Computed values

Task: estimate the HSE06 + one-dimensional multiphonon theory result for Ag on Zn's site next to a vacancy of O in wurtzite ZnO (space group P63mc) (net spin 1 μB at charge +2 and 0 μB at charge +1) (remark: one vibration describes it poorly; other routes probably dominate; such values missed their lab check badly, and real capture can be far faster).
Answer: electron-capture cross section of the +2 charge state at 300 K, direct multiphonon process 1.2e-21 cm², electron-capture cross section of the +2 charge state at 150 K, direct multiphonon process 9.9e-23 cm², electron-capture cross section of the +2 charge state at 450 K, direct multiphonon process 1.1e-20 cm², nonradiative electron capture coefficient at 300 K, direct multiphonon emission, for a center initially in charge state +2 2.8e-14 cm³/s and local Arrhenius activation energy of the electron-capture cross-section σ_n at about 300 K, trap charge +2 before capture 0.13 eV

Task: estimate the HSE06 + one-dimensional multiphonon theory result for a pair made of a magnesium atom occupying a gallium lattice site and a cadmium atom occupying a gallium lattice site in hexagonal GaN (N↑ − N↓ equivalent to 1 μB at q = -1 and 0 μB at q = -2) (remark: the pair isn't bound at some charges; from an extrapolated curve; other routes probably dominate; such values missed their lab check badly, and real capture can be far faster).
Answer: direct multiphonon hole capture cross-section at 300 K, charge state -2 5.3e-17 cm², direct multiphonon hole capture cross-section at 150 K, charge state -2 5.1e-17 cm², direct multiphonon hole capture cross-section at 450 K, charge state -2 8.2e-17 cm², hole capture coefficient C_p at 300 K by direct multiphonon capture, initial charge state -2 5.3e-10 cm³/s and E_a of the hole-capture cross-section σ_p(T) around 300 K (initial charge state q = -2) 0.02 eV

Q: What does r²SCAN + one-dimensional multiphonon theory with HSE06 coupling give for a pair made of a copper interstitial defect and a boron atom occupying a silicon lattice site in alpha-quartz SiO2 (N↑ − N↓ equivalent to 0 μB at q = 0 and 1 μB at q = -1) (remark: one charge is never the lowest (negative U); the carrier changes its orbital on the way; from an extrapolated curve; such values missed their lab check badly, and real capture can be far faster)?
A: The electron-capture cross section of the 0 charge state at 300 K, direct multiphonon process is 3.8e-21 cm².

Q: What does HISS + one-dimensional multiphonon theory with HSE06 coupling give for Fe on Hf's site in HfZrO4 (space group Pc) (net spin 4 μB at charge +2 and 5 μB at charge +1, in a metastable form at charge +2) (remark: the same atoms are lower as another defect; may be a broken-symmetry spin state; the spin is unsure; the host also self-traps holes; such values missed their lab check badly, and real capture can be far faster)?
A: The direct multiphonon hole capture cross-section at 300 K, charge state +1 is 1.9e-16 cm².

Q: What does HISS + one-dimensional multiphonon theory with HSE06 coupling give for Lu on Hf's site next to Lu on Hf's site in monoclinic HfO2 (space group P21/c) (net spin 1 μB at charge -1 and 0 μB at charge -2, in a metastable form at charge -2) (remark: one charge is never the lowest (negative U); the pair isn't bound at some charges; the host also self-traps holes; from an extrapolated curve; near or past the s-wave limit, so it only shows fast capture; such values missed their lab check badly, and real capture can be far faster)?
A: The direct multiphonon hole capture cross-section at 300 K, charge state -2 is 3.9e-12 cm².

Task: estimate the HSE06 + one-dimensional multiphonon theory result for a pair made of a fluorine interstitial defect and a silicon vacancy in 4H-SiC (at a hexagonal (h) Si lattice site, total spin moment 0 μB in the +1 charge state and 1 μB in the 0 charge state) (remark: the same atoms are lower as another defect; the spin is unsure; the carrier changes its orbital on the way; from an extrapolated curve; such values missed their lab check badly, and real capture can be far faster).
Answer: direct multiphonon hole capture cross-section at 300 K, charge state 0 1.8e-14 cm², direct multiphonon hole capture cross-section at 150 K, charge state 0 2.8e-14 cm², direct multiphonon hole capture cross-section at 450 K, charge state 0 1.3e-14 cm², hole capture coefficient C_p at 300 K by direct multiphonon capture, initial charge state 0 1.6e-07 cm³/s and E_a of the hole-capture cross-section σ_p(T) around 300 K (initial charge state q = 0) -0.02 eV

Task: estimate the DD-r²SCAN + one-dimensional multiphonon theory with HSE06 coupling result for B on Al's site next to interstitial H in wurtzite AlN (space group P63mc) (net spin 1 μB at charge 0 and 0 μB at charge -1, in a metastable form at charge 0) (remark: one charge is never the lowest (negative U); from an extrapolated curve; other routes probably dominate; such values missed their lab check badly, and real capture can be far faster).
Answer: direct multiphonon hole capture cross-section at 300 K, charge state -1 5.4e-19 cm²